Calculated properties

clean GaAs(110), reaction CCl4(g) → CCl3* + Cl* (dissociative adsorption; CCl3 goes to the As atom and Cl to the Ga atom) at two bonded surface atoms (bare Ga and bare As), 1.35 nm² cell by transition-state theory on rev-vdW-DF2//r2SCAN+rVV10 (remark: r2SCAN+rVV10 missed its lab check on barriers) -> log10 of the rate of crossing the barrier in s⁻¹ (from the gas at 1 Torr, per free site, 400 °C) 1.9, log10 of the rate of crossing the barrier in s⁻¹ (from the gas at 1 Torr, per free site, 550 °C) 2.1, log10 of the rate of crossing the barrier in s⁻¹ (from the gas at 1 Torr, per free site, 700 °C) 2.3, log10 of the rate constant of crossing the barrier in s⁻¹ (from the adsorbed state, 400 °C) 10.0, log10 of the rate constant of crossing the barrier in s⁻¹ (from the adsorbed state, 550 °C) 10.6, log10 of the rate constant of crossing the barrier in s⁻¹ (from the adsorbed state, 700 °C) 10.9
Ge(001)-(2×1)-Cl surface, reaction PH3(g) + Cl* → PH2* + HCl(g) (exchange with a surface group; the two bonds swap partners) at a surface Ge atom, 2.56 nm² simulation cell by transition-state theory on ωB97M-V//r2SCAN+rVV10 with a CCSD(T) cluster correction (remark: not checked against measurements) -> log10 of the rate of crossing the barrier in s⁻¹ (from the gas at 1 Torr, per free site, 300 °C) -2.0, log10 of the rate of crossing the barrier in s⁻¹ (from the gas at 1 Torr, per free site, 400 °C) -1.4, log10 of the rate of crossing the barrier in s⁻¹ (from the gas at 1 Torr, per free site, 500 °C) -0.9
amorphous SiO2 with 4.1 F per nm², ligand transfer F* + SOCl2 → Cl* + SOFCl, which hands Cl to a top Si atom (originally bonded to 3 O and 1 F), 1.45 nm² cell by transition-state theory on HSE06-D3(BJ)//r2SCAN+rVV10 (remark: r2SCAN+rVV10 missed its lab check on barriers; one patch of a glass that a learned potential made; the surface is metastable, as it has a lower form) -> log10 of the rate of crossing the barrier in s⁻¹ (from the gas at 1 Torr, per free site, 150 °C) -23.4, log10 of the rate of crossing the barrier in s⁻¹ (from the gas at 1 Torr, per free site, 250 °C) -18.7, log10 of the rate of crossing the barrier in s⁻¹ (from the gas at 1 Torr, per free site, 350 °C) -15.5, log10 of the rate constant of crossing the barrier in s⁻¹ (from the adsorbed state, 150 °C) -18.0, log10 of the rate constant of crossing the barrier in s⁻¹ (from the adsorbed state, 250 °C) -12.3, log10 of the rate constant of crossing the barrier in s⁻¹ (from the adsorbed state, 350 °C) -8.4
hydroxylated anatase TiO2(001), OH_t density = 4.7 nm⁻² (t = terminal), reaction O-Ti(NMe2)3* + O3 → O-Ti(NMe2)2(NMeCH2-OOOH)* (oxidant's insertion; following O-H* + Ti(NMe2)4 → O-Ti(NMe2)3* + HNMe2; the grafted Ti is bonded to one O of the surface), 1.28 nm² simulation cell by transition-state theory on HSE06-D3(BJ)//r2SCAN+rVV10 (remark: not checked against measurements; one determinant describes ozone poorly; the starting surface has a lower form) -> log10 of the rate of crossing the barrier in s⁻¹ (from the gas at 1 Torr, per free site, 300 °C) 4.5, log10 of the rate of crossing the barrier in s⁻¹ (from the gas at 1 Torr, per free site, 400 °C) 4.0
bare InP(110), reaction Zn(CH3)2(g) → ZnCH3* + CH3* (dissociative adsorption; ZnCH3 goes to the P atom and CH3 to the In atom) at two top atoms that face each other across a trough (bare In and bare P), 1.47 nm² simulation cell by transition-state theory on RPBE//r2SCAN+rVV10 (remark: r2SCAN+rVV10 missed its lab check on barriers) -> log10 of the rate of crossing the barrier in s⁻¹ (from the gas at 1 Torr, per free site, 550 °C) 0.5, log10 of the rate of crossing the barrier in s⁻¹ (from the gas at 1 Torr, per free site, 700 °C) 0.8
H:Si(100)-2×1 with both atoms of every dimer singly terminated, reaction Si-H* + AlMeCl2 → Si-AlCl2* + CH4 (ligand exchange on a hydrogen-ended surface), computational cell spanning 1.18 nm^2 by transition-state theory on RPBE//r2SCAN+rVV10 (remark: not checked against measurements) -> log10 of the rate of crossing the barrier in s⁻¹ (from the gas at 1 Torr, per free site, 100 °C) -19.4, log10 of the rate of crossing the barrier in s⁻¹ (from the gas at 1 Torr, per free site, 200 °C) -15.1, log10 of the rate of crossing the barrier in s⁻¹ (from the gas at 1 Torr, per free site, 300 °C) -12.2, log10 of the rate of crossing the barrier in s⁻¹ (from the gas at 1 Torr, per free site, 400 °C) -10.2
LaF3(0001), ligand transfer F* + CCl4 → Cl* + CFCl3, which hands Cl to a top La atom (originally bonded to 9 F), 1.33 nm² cell by transition-state theory on RPBE//r2SCAN+rVV10 (remark: r2SCAN+rVV10 missed its lab check on barriers; a lower path may exist; other bonds change too) -> log10 of the rate of crossing the barrier in s⁻¹ (from the gas at 1 Torr, per free site, 150 °C) -21.7, log10 of the rate of crossing the barrier in s⁻¹ (from the gas at 1 Torr, per free site, 250 °C) -17.1, log10 of the rate of crossing the barrier in s⁻¹ (from the gas at 1 Torr, per free site, 350 °C) -13.9
bare tetragonal SrTiO3(001), TiO2-ended, etch step CHF3(g) → CHF2 (on 1 O and 1 Ti) + F (on 1 Ti) (CHF3 breaking its C-F bond), 1.21 nm² cell by transition-state theory on HSE06-D3(BJ)//r2SCAN+rVV10 (remark: not checked against measurements) -> log10 of the rate of crossing the barrier in s⁻¹ (from the gas at 1 Torr, per free site, 25 °C) -17.1, log10 of the rate of crossing the barrier in s⁻¹ (from the gas at 1 Torr, per free site, 250 °C) -9.2, log10 of the rate of crossing the barrier in s⁻¹ (from the gas at 1 Torr, per free site, 600 °C) -4.8, log10 of the rate constant of crossing the barrier in s⁻¹ (from the adsorbed state, 25 °C) -14.2, log10 of the rate constant of crossing the barrier in s⁻¹ (from the adsorbed state, 250 °C) -2.9, log10 of the rate constant of crossing the barrier in s⁻¹ (from the adsorbed state, 600 °C) 3.3
Ge(001)-(2×1):H surface, apart from the reacting sites, reaction Si2H6(g) → SiH3* + SiH3* (dissociative adsorption; SiH3 goes to the Ge atom and SiH3 to the Ga atom) at the two atoms of one dimer (bare Ge and bare Ga), 2.56 nm² simulation cell by transition-state theory on RPBE//r2SCAN+rVV10 (remark: r2SCAN+rVV10 missed its lab check on barriers) -> log10 of the rate of crossing the barrier in s⁻¹ (from the gas at 1 Torr, per free site, 300 °C) -6.0, log10 of the rate of crossing the barrier in s⁻¹ (from the gas at 1 Torr, per free site, 400 °C) -4.7, log10 of the rate of crossing the barrier in s⁻¹ (from the gas at 1 Torr, per free site, 500 °C) -3.8
bare In0.5Ga0.5As(110), etch step *InCl2 + Cl2(g) → *InCl2-Cl + Cl (on 1 As and 1 In), where Cl is shared with In (Cl2 splitting its Cl-Cl bond; once the site has reacted with 2 Cl2), 1.46 nm² cell by transition-state theory on RPBE//r2SCAN+rVV10 (remark: not checked against measurements; a barrierless path may exist; a lower path may exist; a surface atom is also pulled from its site; the alloy is an ordered stand-in; the saddle may be that of another motion) -> log10 of the rate of crossing the barrier in s⁻¹ (from the gas at 1 Torr, per free site, 600 °C) 0.4
NH2/NH-terminated β-Si3N4(0001) (6.0 NH2/nm², 6.0 NH/nm²), etch step (*N)2(*NH)Si(OH) + HCl(g) → (*N)2(*NH)SiCl + H2O(g) (HCl replacing OH), lateral cell size: 1.50 nm² by transition-state theory on r2SCAN+rVV10 (remark: this method missed its lab check on barriers; a higher saddle may lie on the way) -> log10 of the rate of crossing the barrier in s⁻¹ (from the gas at 1 Torr, per free site, 250 °C) -12.1, log10 of the rate of crossing the barrier in s⁻¹ (from the gas at 1 Torr, per free site, 600 °C) -6.1
Si0.5Ge0.5(100), with OH on each dimer's Si and H on its Ge, on alternate sides of the row, etch step (*Ge)2(*GeH)Si(OH) + HF(g) → (*Ge)(*GeH)SiF(OH) + *GeH (HF breaking the Si-Ge back bond), at the Si that starts bonded to O at 1.66, Ge at 2.38, Ge at 2.39 and Ge at 2.46 Å, whose 2.38 Å bond breaks, 1.22 nm² cell by transition-state theory on r2SCAN+rVV10 (remark: this method missed its lab check on barriers; one random arrangement of the alloy) -> log10 of the rate of crossing the barrier in s⁻¹ (from the gas at 1 Torr, per free site, 250 °C) -6.5, log10 of the rate of crossing the barrier in s⁻¹ (from the gas at 1 Torr, per free site, 600 °C) -2.7, log10 of the rate constant of crossing the barrier in s⁻¹ (from the adsorbed state, 25 °C) -14.1, log10 of the rate constant of crossing the barrier in s⁻¹ (from the adsorbed state, 250 °C) -2.5, log10 of the rate constant of crossing the barrier in s⁻¹ (from the adsorbed state, 600 °C) 3.7
hydroxylated m-HfO2(-111) (2.3 terminal OH nm⁻², 2.3 bridging OH nm⁻²), reaction O-H* + SiH3Cl → O-SiH3* + HCl (first ligand exchange), computational cell spanning 1.31 nm^2 by transition-state theory on r2SCAN+rVV10 (remark: this method missed its lab check on barriers; a higher saddle may lie on the way; a lower path may exist; other bonds change too) -> log10 of the rate of crossing the barrier in s⁻¹ (from the gas at 1 Torr, per free site, 300 °C) 1.1, log10 of the rate of crossing the barrier in s⁻¹ (from the gas at 1 Torr, per free site, 400 °C) 1.3, log10 of the rate constant of crossing the barrier in s⁻¹ (from the adsorbed state, 100 °C) -5.6, log10 of the rate constant of crossing the barrier in s⁻¹ (from the adsorbed state, 200 °C) -1.3, log10 of the rate constant of crossing the barrier in s⁻¹ (from the adsorbed state, 300 °C) 1.5, log10 of the rate constant of crossing the barrier in s⁻¹ (from the adsorbed state, 400 °C) 3.5
clean (001) facet of m-ZrO2, etch step PF3(g) → F (on 2 Zr) + PF2 (on 1 O and 1 Zr), with the surface's Zr-O parted (PF3 breaking its P-F bond), in-plane supercell area: 1.07 nm2 by transition-state theory on RPBE//r2SCAN+rVV10 (remark: not checked against measurements; the surface is metastable, as it has a lower form) -> log10 of the rate of crossing the barrier in s⁻¹ (from the gas at 1 Torr, per free site, 600 °C) -1.3
LaCl3(10-10), ligand transfer Cl* + Hhfac → hfac* + HCl, which hands hfac to a top La atom (originally bonded to 8 Cl), 1.96 nm² cell by transition-state theory on RPBE//r2SCAN+rVV10 (remark: r2SCAN+rVV10 missed its lab check on barriers) -> log10 of the rate of crossing the barrier in s⁻¹ (from the gas at 1 Torr, per free site, 150 °C) -8.2, log10 of the rate of crossing the barrier in s⁻¹ (from the gas at 1 Torr, per free site, 250 °C) -6.6, log10 of the rate of crossing the barrier in s⁻¹ (from the gas at 1 Torr, per free site, 350 °C) -5.5
hydroxylated α-Al2O3(0001) with 15.3 bridging OH/nm², reaction Ni(CO)4 → Ni(CO)3* + CO (neutral ligand's displacement), 1.37 nm² simulation cell by transition-state theory on ωB97M-V//r2SCAN+rVV10 (remark: not checked against measurements) -> log10 of the rate of crossing the barrier in s⁻¹ (from the gas at 1 Torr, per free site, 100 °C) -3.3, log10 of the rate of crossing the barrier in s⁻¹ (from the gas at 1 Torr, per free site, 200 °C) -2.0, log10 of the rate of crossing the barrier in s⁻¹ (from the gas at 1 Torr, per free site, 300 °C) -1.1, log10 of the rate of crossing the barrier in s⁻¹ (from the gas at 1 Torr, per free site, 400 °C) -0.4, log10 of the rate constant of crossing the barrier in s⁻¹ (from the adsorbed state, 100 °C) 2.2, log10 of the rate constant of crossing the barrier in s⁻¹ (from the adsorbed state, 200 °C) 4.7
otherwise bare InSb(110), reaction PH3(g) + Cl* → PH2* + HCl(g) (exchange with a surface group; the molecule's H atom bonds to the surface group's Cl atom, and the rest of the molecule stays on the surface) at a surface In atom, co-adsorbed H on an adjacent Sb, slab supercell with 1.80 nm² surface area per side by transition-state theory on rev-vdW-DF2//r2SCAN+rVV10 (remark: not checked against measurements; the barrier may be largely the molecule's release from another site; the products lie above the transition state; the saddle may be that of another motion) -> log10 of the rate of crossing the barrier in s⁻¹ (from the gas at 1 Torr, per free site, 300 °C) -1.2, log10 of the rate of crossing the barrier in s⁻¹ (from the gas at 1 Torr, per free site, 400 °C) -0.5, log10 of the rate of crossing the barrier in s⁻¹ (from the gas at 1 Torr, per free site, 500 °C) 0.1, log10 of the rate constant of crossing the barrier in s⁻¹ (from the adsorbed state, 300 °C) 3.6, log10 of the rate constant of crossing the barrier in s⁻¹ (from the adsorbed state, 400 °C) 5.0, log10 of the rate constant of crossing the barrier in s⁻¹ (from the adsorbed state, 500 °C) 6.1
H-precovered InN(0001), reaction site excepted, reaction SiH2Cl2(g) + NH2* → NH(SiH2Cl)* + HCl(g) (exchange with a surface group; the two bonds swap partners) at a surface In atom, 3/4 ML H, with an H-terminated In neighbour, 1.30 nm² supercell by transition-state theory on r2SCAN+rVV10 (remark: not checked against measurements; a higher saddle may lie on the way; the products lie above the transition state; the saddle may be that of another motion; the surface rearranged as it relaxed) -> log10 of the rate of crossing the barrier in s⁻¹ (from the gas at 1 Torr, per free site, 400 °C) 3.4, log10 of the rate of crossing the barrier in s⁻¹ (from the gas at 1 Torr, per free site, 550 °C) 3.3, log10 of the rate of crossing the barrier in s⁻¹ (from the gas at 1 Torr, per free site, 700 °C) 3.3, log10 of the rate constant of crossing the barrier in s⁻¹ (from an intermediate, 400 °C) -0.6, log10 of the rate constant of crossing the barrier in s⁻¹ (from an intermediate, 550 °C) 2.1, log10 of the rate constant of crossing the barrier in s⁻¹ (from an intermediate, 700 °C) 3.9
H-covered AlN(000-1) surface, reaction NH2(g) + H* → NH3(g) (abstraction by a radical) at a surface N atom, 3/4 of top-layer atoms capped by H, 1.00 nm² supercell by transition-state theory on RPBE//r2SCAN+rVV10 (remark: r2SCAN+rVV10 missed its lab check on barriers; the barrier may be largely the molecule's release from another site) -> log10 of the rate of crossing the barrier in s⁻¹ (from the gas at 1 Torr, per free site, 1100 °C) 3.0, log10 of the rate of crossing the barrier in s⁻¹ (from the gas at 1 Torr, per free site, 1350 °C) 3.2, log10 of the rate of crossing the barrier in s⁻¹ (from the gas at 1 Torr, per free site, 1600 °C) 3.4
clean GaSb(110), reaction H2O(g) → OH* + H* (dissociative adsorption; OH goes to the Ga atom and H to the Sb atom) at two bonded surface atoms (bare Ga and bare Sb), 1.58 nm² cell by transition-state theory on r2SCAN+rVV10 (remark: this method missed its lab check on barriers) -> log10 of the rate of crossing the barrier in s⁻¹ (from the gas at 1 Torr, per free site, 400 °C) -1.9, log10 of the rate of crossing the barrier in s⁻¹ (from the gas at 1 Torr, per free site, 550 °C) -1.0, log10 of the rate of crossing the barrier in s⁻¹ (from the gas at 1 Torr, per free site, 700 °C) -0.3, log10 of the rate constant of crossing the barrier in s⁻¹ (from the adsorbed state, 400 °C) 2.8, log10 of the rate constant of crossing the barrier in s⁻¹ (from the adsorbed state, 550 °C) 4.7, log10 of the rate constant of crossing the barrier in s⁻¹ (from the adsorbed state, 700 °C) 6.0
diamond(100)-(2×1), with one F on each dimer atom, etch step (*C)2(*CF)CF + F(g) → (*C)2CF2 + *CF• (F• breaking the C-C dimer bond), 1.01 nm² cell by transition-state theory on HSE06-D3(BJ)//r2SCAN+rVV10 (remark: this method missed its lab check on barriers; semilocal DFT tends to lower or remove radicals' barriers) -> log10 of the rate of crossing the barrier in s⁻¹ (from the gas at 1 Torr, per free site, 25 °C) -43.9, log10 of the rate of crossing the barrier in s⁻¹ (from the gas at 1 Torr, per free site, 250 °C) -23.5, log10 of the rate of crossing the barrier in s⁻¹ (from the gas at 1 Torr, per free site, 600 °C) -12.6
hydroxylated β-Ga2O3(010), with 5.8 terminal OH and 5.8 bridging OH per nm², reaction O-GaEt2* + O3 → O-GaEt(CH2CH2-OOOH)* (oxidant's insertion; following O-H* + GaEt3 → O-GaEt2* + C2H6; the grafted Ga is bonded to one O and one OH of the surface), 1.37 nm² cell by transition-state theory on rev-vdW-DF2//r2SCAN+rVV10 (remark: not checked against measurements; a higher saddle may lie on the way; a lower path may exist; one determinant describes ozone poorly) -> log10 of the rate of crossing the barrier in s⁻¹ (from the gas at 1 Torr, per free site, 200 °C) 3.8, log10 of the rate of crossing the barrier in s⁻¹ (from the gas at 1 Torr, per free site, 300 °C) 3.5, log10 of the rate of crossing the barrier in s⁻¹ (from the gas at 1 Torr, per free site, 400 °C) 3.3
MgF2 (110) surface, ligand transfer F* + BCl3 → Cl* + BFCl2, which hands Cl to a top Mg atom (originally bonded to 5 F; already with 1 Cl in place of as many F), in-plane supercell area: 1.58 nm2 by transition-state theory on RPBE//r2SCAN+rVV10 (remark: r2SCAN+rVV10 missed its lab check on barriers; a lower path may exist) -> log10 of the rate of crossing the barrier in s⁻¹ (from the gas at 1 Torr, per free site, 150 °C) -12.2, log10 of the rate of crossing the barrier in s⁻¹ (from the gas at 1 Torr, per free site, 250 °C) -9.7, log10 of the rate of crossing the barrier in s⁻¹ (from the gas at 1 Torr, per free site, 350 °C) -7.9
GaN(10-10) slab whose top Ga atoms each carry one NH2 and whose top N atoms each carry one H, reaction N-GaCl2* + NH3 → N-GaCl(NH2)* + HCl (co-reactant's ligand exchange; following N-H* + GaCl3 → N-GaCl2* + HCl; the grafted Ga is bonded to one N and one NH2 of the surface), computational cell spanning 0.99 nm^2 by transition-state theory on RPBE//r2SCAN+rVV10 (remark: r2SCAN+rVV10 missed its lab check on barriers; a higher saddle may lie on the way; the products lie above the transition state) -> log10 of the rate of crossing the barrier in s⁻¹ (from the gas at 1 Torr, per free site, 100 °C) -9.7, log10 of the rate of crossing the barrier in s⁻¹ (from the gas at 1 Torr, per free site, 200 °C) -7.3, log10 of the rate of crossing the barrier in s⁻¹ (from the gas at 1 Torr, per free site, 300 °C) -5.7, log10 of the rate of crossing the barrier in s⁻¹ (from the gas at 1 Torr, per free site, 400 °C) -4.6